Simulation summary

formula; system; functional; remark; result
the aqueous equilibrium [BiF(H2O)7]²⁺ ⇌ [BiF(OH)(H2O)3]⁺ + 3 H2O + H⁺; -; PBE0-D3(BJ)/SMD//B3LYP-D4 with 12 explicit outer waters; "the same calculation in ωB97M-V/SMD missed its lab check; the method's mean absolute error on like measurements is 2.2 log units"; pKa at 25 °C -1.3
H/Si(001)-(2×1) with rebonded SB-type steps; reaction SiHSiH3(g) + H* → SiH2(SiH3)* (insertion in a surface bond) at a surface Si atom that is rebonded to a step, 4.73 nm² supercell; r2SCAN+rVV10; -; "length of the new Si-Si bond in the product 2.34 Å; length of the new Si-H bond in the product 1.49 Å"
hydrolysis of the Si–O bond in the SiO2 cluster model Si(OH)2F-OSi(OH)3 by H2O in aqueous solution; associative mechanism, in pure water, 3 extra water molecules treated explicitly; DLPNO-CCSD(T)/CBS//B3LYP-D4 plus ωB97M-V/SMD solvation; this method missed its lab check; "Gibbs energy of the reactant complex relative to the separated reactants (25 °C) 5.7 kJ/mol; Gibbs energy of the first transition state relative to the separated reactants (Si-O forms, 25 °C) 41.0 kJ/mol; Gibbs energy of the first intermediate relative to the separated reactants (adduct, 25 °C) 34.6 kJ/mol; Gibbs energy of the second intermediate relative to the separated reactants (adduct, 25 °C) 61.8 kJ/mol; Gibbs energy of the third intermediate relative to the separated reactants (adduct, 25 °C) 55.4 kJ/mol; Gibbs energy of the fourth transition state relative to the separated reactants (Si-O breaks, 25 °C) 58.3 kJ/mol"
interstitial H in amorphous Ga-Zn oxide (Ga:Zn = 5:1); charge -1, with H bonded to Ga at 1.55 Å, and 2.67 Å from the nearest O; r2SCAN meta-GGA; "a learned potential made the glass; this method's wavenumbers just missed their lab check"; "highest harmonic wavenumber of H 1938 cm-1; Bader charge of H -0.40 e"